At the TPSS level, monoclinic W3Ta2MoB2P2 (Pm) (remark: doubtful: it includes the strain energy of another functional's geometry) shows a heat of formation of -0.37 eV atom⁻¹.
At the DFT (LDA) level, B substituting for C in SiC (I-4m2) (under +1% of biaxial strain in the (001) plane, 1 in 16) (remark: doubtful: it includes the strain energy of another functional's geometry) shows a ΔE_sub of 2.10 eV.
At the DFT (PBEsol) level, the (11-20) surface plane of trigonal CaMg2Bi2 (P-3m1) (9.5 Å thick) shows an electron affinity χ of 3.50 eV.
At the DFT (PBE) level, a neutral vacancy on the N sublattice in cubic Na5C3N6 (Im-3m) (pure-element reservoirs, 28-atom supercell) shows a formation energy of -0.50 eV.
According to DFT (PBEsol), the (11-20) surface plane of hexagonal ordered W0.5Mo0.5N (P-6m2) (7.1 Å thick) has a mean nearest-neighbour (NN) spacing of 2.102 Å, a film thickness measured between the outermost atomic centers of 5.559 Å and a min. internuclear distance of 2.052 Å.
According to r2SCAN+D3(BJ), a 2D sheet of CdI2-type CoO2 (3-layer) has a mean nearest-neighbour (NN) spacing of 1.857 Å, a height difference Δz between the highest and lowest atoms of 10.51 Å and a mean layer spacing of 4.319 Å.
At the DFT (r2SCAN) level, a (100) film of Ga2O3 (about 12 Å thick, with In for the outermost Ga) shows a calculated VBM–CBM gap of 2.89 eV.
At the MACE-MPA-0 (machine-learned potential) level, InGa5P6 (Cm) shows a bulk modulus B0 of 78 GPa.